1. 4H-SiC(000-1) slab whose top C atoms each carry one H, after adsorbing 6.1 HF per nm², in-plane supercell area: 0.98 nm2: r2SCAN+rVV10 (remark: a rebuilt layer, which a real surface needn't reach; on the hexagonally stacked one of this polytype's two terraces; this method missed its lab check on level shifts) E_VBM − E_vac for the upper half of the slab -5.58 eV, E_LUMO − E_vac for the upper half of the slab -2.64 eV